DFT results

Ge2VF8 [C2/m] by r²SCAN+D3(BJ) -> largest on-site spin moment 0.835 μ_B
ScZnIn2, slab cut parallel to the (001) plane, about 7 Å thick ({0001} on the underlying hexagonal axes), with Ga for the outermost In by DFT-PBEsol -> average nearest-neighbor distance ⟨dNN⟩ 2.863 Å, separation of the outermost nuclei along the surface normal 4.741 Å, distance from a substituent to the closest unsubstituted atom of the slab 2.845 Å